amorphous InGaZnO4 cooled from the melt at 270 K/ps, O atom (bonded to 3 In and 1 Zn; 2.83 Å from the defect) at an O vacancy holding one H (charge +1; as H on metal; the missing O was bonded to 2 In and 2 Zn; nearest metals Zn at 2.0 Å, Zn at 2.0 Å, In at 2.1 Å, Zn at 3.2 Å and Ga at 3.3 Å) by r2SCAN (remark: not checked against measurements; a learned potential made the glass; includes a lasting rearrangement of the glass; without the cell's charged background, about 0.2 eV higher per unit of positive charge; with the core hole its sign may differ) => initial-state ΔBE(O 1s) vs. the O mean in the defect-free film -0.13 eV, initial-state O 1s core-level shift (CLS) from the same atom's binding energy in the pristine structure -0.07 eV